First-principles data

MnZn [Pm-3m, cubic] was studied in r2SCAN meta-GGA, where its density of states within about 0.2 eV of the Fermi energy equals 0.473 states/eV per atom, its mean Fermi speed equals 6.378 10⁵ m/s, its spin polarization ratio near the Fermi energy equals -41.28 % and its largest on-site spin moment equals 3.876 μ_B. Experimentally, Mn0.50Zn0.50 (alloy, β1, CsCl type, Pm-3m) has an ordered moment of 3.4 μB (for Mn, canted, total Mn moment, neutron diffraction). Cu3Au-type ZrIr<sub>3</sub> (+1% biaxial strain in the (001) plane, other dimensions held) was studied in DFT (PBE), where its density of states within about 0.2 eV of the Fermi energy equals 0.734 states/eV per atom, its mean Fermi speed equals 4.857 10⁵ m/s, its strain-induced change in total energy equals 5.701 meV/atom and its average of the two in-plane principal stresses (tension taken as positive) equals 5.739 GPa. Mn<sub>6</sub>AgZnN<sub>2</sub> [P4/mmm, tetragonal] (+2% uniaxial strain along [110]) was studied in DFT-LDA, where its V/N equals 10.5 Å3/atom. Within r2SCAN meta-GGA, CSi9 [Cm] (-1.2% uniaxial strain along [001]) is found to have a strain-induced change in total energy of 1.838 meV/atom and a uniaxial stress (tension positive) of -2.760 GPa.